DFT results

Task: estimate the PBEsol result for Sc substituting for Ca in CaLaCuSSe2 [Cmcm] (1 in 6).
Answer: substitution energy E_sub 1.35 eV

Task: estimate the HSE06 result for a (001)-oriented surface of Sr₂ZnO₃ [C2/c, monoclinic] (5.9 Å thin film).
Answer: calculated minimum direct band gap 3.221 eV

Q: What does r2SCAN-L give for calcium-site gallium in Ca₂Ru₂O₇ [I4₁/amd, tetragonal] (1 in every 8 substituted)?
A: The mean density of states in a window of roughly ±0.4 eV centred on EF is 0.562 states/eV per atom.

Task: estimate the r2SCAN result for a (110)-oriented surface of ordered LiBr₀.₅I₀.₅ [I4̄2d, tetragonal] (8.6 Å thin film).
Answer: ionization potential (IP) 6.98 eV